Q: What does GGA-PBEsol give for the BaHfS3 (0 0 1) surface [Pnma, #62] (13.8 Å thin film)?
A: The surface energy σ is 0.66 J/m².

Task: estimate the r²SCAN result for the TiNiCuAl (1 1 0) surface [F-43m, #216] (4.2 Å thin film).
Answer: calculated E_gap 0.00 eV

Q: What does DFT-LDA give for the Bi_Ge defect (site 2 of 4) in SnSi2Ge3 [P-4m2, #115] (1/12 substitution)?
A: The substitution energy is 1.32 eV.

Task: estimate the SOGGA result for the LaAgPb (11-20) surface [P63mc, #186] (9.7 Å thin film).
Answer: work function Φ 3.44 eV

Q: What does EV93 give for Rb2CuF5 [P4/mmm]?
A: The max. atomic spin moment m_s is 0.966 μ_B.

Task: estimate the r²SCAN+D3(BJ)-ATM+SOC result for the V5Ge (1 0 0) surface [Cmmm, #65] (6.2 Å thin film).
Answer: density of electronic states g(E) within roughly 0.2 eV on either side of the Fermi level 1.157 states/eV per atom

Task: estimate the r²SCAN result for the HfNi2Si2 (1 0 0) surface [P4/nmm, #129] (7.4 Å thin film).
Answer: density of electronic states g(E) within roughly 0.2 eV on either side of the Fermi level 0.548 states/eV per atom

Q: What does r²SCAN+rVV10 give for Co substituting for Pt (next to 4 Pt and 8 W) in WPt [Amm2] (1 in 18)?
A: The substitution energy is 1.10 eV.

Q: What does GGA-PBEsol give for FeCo4Pt [P6/mmm]?
A: The elastic stiffness c13 is 131.5 GPa, the elastic stiffness c33 is 413.3 GPa, the elastic stiffness c44 is 52.13 GPa, the max. atomic spin moment m_s is 2.675 μ_B, the polycrystalline Poisson's ratio ν (Hill average) is 0.329 and the isotropic aggregate V_P is 5.499 km/s.

Task: estimate the GGA-PBEsol result for the Mn_Pd defect in PtPdCu6 [P4/mmm, #123] (1/4 substitution).
Answer: density of electronic states g(E) within roughly 0.4 eV on either side of the Fermi level 0.401 states/eV per atom, spin polarization near the Fermi level -11.43 %, total spin magnetic moment of the cell 4.544 μ_B and max. atomic spin moment m_s 3.755 μ_B

Q: What does MACE-MPA-0 (machine-learned potential) give for ordered Ta0.75Nb0.25Ni [I4mm, #107]?
A: The transverse wave speed c_T in a polycrystalline solid is 2.231 km/s and the Θ_D (elastic) is 305.1 K.

Task: estimate the HSEsol result for Ca2Pt7GaP3 [I-4m2, #119].
Answer: density of electronic states g(E) within roughly 0.4 eV on either side of the Fermi level 0.257 states/eV per atom

Task: estimate the OFR2 result for the Au_Hg defect (site 2 of 2) in ordered Mg0.5Hg0.5Se [P1, #1] (Au doping level: 25%).
Answer: total spin magnetic moment of the cell 1 μ_B and max. atomic spin moment m_s 0.256 μ_B

Q: What does r²SCAN give for a neutral Y interstitial in Y8C4Bi [C2/m] (26-atom cell, from the pure elements)?
A: The formation energy is 3.36 eV.

Q: What does r²SCAN give for a two-dimensional crystal of Ga3TeSeS [Cm, #8] (1L) (remark: doubtful: it includes the strain energy of another functional's geometry)?
A: The ΔH_f is -0.61 eV atom⁻¹.

Q: What does HSE give for the (101) surface of Mg2TiAu3 [P4/mmm] (6.0 Å film) (remark: doubtful: it includes the strain energy of another functional's geometry)?
A: The surface energy σ is 1.23 J/m².

Task: estimate the GGA-PBEsol result for CsCuSe [Cmcm, #63] (remark: doubtful).
Answer: harmonic mean of the directional hole effective masses 0.493 mₑ

Q: What does r²SCAN give for the TiTa2Te4 (1 1 0) surface [C2/m, #12] (10.4 Å thin film)?
A: The total magnetic moment per atom is 0.19 μ_B/atom.

Q: What does r²SCAN give for MnCu2Ga [Fm-3m, #225] (remark: doubtful: it includes the strain energy of another functional's geometry)?
A: The ΔH_f is -0.14 eV atom⁻¹.

Task: estimate the HSE result for Cs2K2TeSe [Imma, #74].
Answer: ΔH_mix relative to CsKSe (P4/nmm) and CsKTe (P4/nmm) 7.923 meV/atom

Q: What does optB86b-vdW give for Hg substituting for Al (site 1 of 5) in TiAl3 [I4/mmm] (8.33% Hg)?
A: The density of electronic states g(E) within roughly 0.4 eV on either side of the Fermi level is 0.447 states/eV per atom.

Task: estimate the r²SCAN result for the neutral V_Nb defect (site 3 of 6) in TaNb14Ir [Cmmm, #65] (simulation box of 32 atoms).
Answer: average nearest-neighbor outward relaxation at the defect site -0.048 Å and maximum change in position of a host atom 0.136 Å

Task: estimate the GGA-PBEsol result for La3In2 [Immm, #71].
Answer: a 5.259 Å, length of lattice vector b 7.369 Å, unit cell dimension c 7.868 Å, ρ_calc 7.040 g cm⁻³, mean nearest-neighbour (NN) spacing 3.078 Å and La–neighbour distance averaged over the 9 closest atoms 3.425 Å

Q: What does vdW-DF3-opt1 give for the (010) surface of HfTa2C2 [Immm] (6.5 Å film) (remark: doubtful: it includes the strain energy of another functional's geometry)?
A: The surface energy σ is 2.53 J/m².